DFT results

When AlInN2 (Cm) is calculated with GGA-PBE, the mixing enthalpy with respect to P63mc InN and P63mc AlN is 28.03 meV per atom.